Computed values

Crystal  Space group  System  Theory  Remark  Result
CaHOAt  C2/m  -  MS0  -  calculated widest gap in the density of states around EF 3.154 eV; calculated electronic gap between occupied and empty levels 3.154 eV
Zn3Si2GeC3S3  P31m  -  PET-OMat-S (machine-learned potential)  -  heat of formation -0.10 eV per atom
RuCu3Zn4 intermetallic  P4/mmm  neutral Ru_Zn, 32-atom supercell, referenced to the pure elements  MACE-MPA-0 (machine-learned potential)  -  defect formation enthalpy ΔHf 0.97 eV
magnesium scandium niobium oxide Mg2ScNbO6  R3  P_O (site 1 of 2), 1-in-24 replacement  GGA-PBEsol  -  net spin magnetization integrated over the cell 1 μ_B; maximum spin magnetic moment on a single atom 0.395 μ_B
Y4GaN3  P63/mmc  neutral N interstitial, 48-atom cell  mBEEF  -  DOS near EF (about ±0.4 eV) 0.236 states/eV per atom
yttrium boride YB6  Pm-3m  Na_Y, 1-in-8 replacement  SevenNet-0 (machine-learned potential)  -  energy of substitution 1.14 eV
CaY3Bi4 intermetallic  P2/c  -  MACE-MPA-0 (machine-learned potential)  -  incompressibility 41 GPa
silver nickel platinum oxide AgNiPtO4  Imma  neutral V_Ag, 28-atom supercell, referenced to the pure elements  BEEF-vdW  doubtful: it includes the strain energy of another functional's geometry  defect formation enthalpy ΔHf 0.43 eV